Calculated properties

Formula; Case; Functional; Remark; Quadrupole coupling C_Q of ¹⁷O [MHz]
low-density amorphous structure of InGaZnO₄ at 4.75 grams per cubic centimetre; O atom (bonded to 3 In at 2.01 to 2.11 Å), defect-free, quenched sample 6; HSE06 on r2SCAN geometries; "such values missed their lab check; a learned potential made the glass"; 5.20